Computed values

PBE+rVV10L gives the Siᵢ⁰ defect in orthorhombic ordered TaSi₀.₅Ge₀.₅ (No. 44) (32-atom supercell) a D(E) averaged from about 0.4 eV below to about 0.4 eV above E_F of 0.454 states/eV per atom.
r²SCAN+D3(BJ) gives the Sb_As defect in lautite (CuAsS) (substituted fraction x = 1/8) a D(E) averaged from about 0.4 eV below to about 0.4 eV above E_F of 0.076 states/eV per atom.
LAK gives orthorhombic Co1 Ni3 Si8 (No. 47) a D(E) averaged from about 0.4 eV below to about 0.4 eV above E_F of 0.142 states/eV per atom.
PBEsol predicts that monoclinic zinc metagermanate (No. 8) (remark: doubtful) has a D(E) averaged from about 0.4 eV below to about 0.4 eV above E_F of 0.034 states/eV per atom.